Simulation summary

Crystal & Symmetry & Case & Functional & Remark & Substitution energy [eV] \\
\hline
Al$_{2}$MgO$_{4}$ & I4$_{1}$/amd & Pt-for-Al substitution, substitution level 1/8 & LAK & doubtful: it includes the strain energy of another functional's geometry & 8.04 \\
beta-NTa$_{2}$ & - & B-for-N substitution (site 2 of 2), substitution level 1/9 & DFT-HSE06 & - & 1.16 \\